DFT results

Task: estimate the PBEsol on HSE06 geometries result for hafnium-site ruthenium in baddeleyite-type HfO2 (charge -1, spin 1/2, about C1 symmetry, nucleus: Hf with 7 O at 2.04 to 2.24 Å, 3.15 Å from the atom with the most spin) (remark: hardly checked against measurements for such a metal; the isotropic part lacks core polarization).
Answer: ¹⁷⁷Hf Fermi contact hyperfine interaction 21.8 MHz and dipolar ¹⁷⁷Hf hyperfine coupling constant T (A∥ = a_iso + 2T) 0.75 MHz